Computed values

When the (100) facet of tetragonal NiAgCu5 (space group No. 107) (5.3 Å slab) is calculated with DFT (r2SCAN), the work function is 4.39 eV.

When a 2D form of NbGeTe4 is calculated with DFT-PBEsol, the work function is 4.45 eV.

We ran DFT-PBEsol on the (11-20) facet of trigonal LaYZn2In2 (space group No. 164) (9.3 Å slab) and found that its work function is 3.71 eV.

We ran DFT-PBEsol on the (11-20) surface of CoPt3Ni3 (space group R3m) (5.3 Å film) and found that its work function is 5.02 eV.